DFT results

Q: What does r2SCAN+U give for BaIn$_{2}$CrF$_{8}$ (P$\bar{1}$)?
A: The computed minimum direct energy gap is 2.61 eV.